{"formula": "InGaZnO4 in a low-density amorphous state at 5.53 g/cm³", "case": "Zn atom (bonded to 4 O; 3.49 Å from the defect) at an O vacancy holding one H (charge +1; as H on metal; the missing O was bonded to 2 In, 1 Ga and 1 Zn; nearest metals Ga at 1.7 Å, Zn at 2.0 Å, In at 2.6 Å, In at 2.9 Å and Ga at 3.2 Å)", "xc": "DFT (r2SCAN)", "remark": "such values missed their lab check; a learned potential made the glass", "zinc-67 quadrupolar coupling C_Q [MHz]": 22.3, "quadrupolar asymmetry parameter ηQ": 0.86}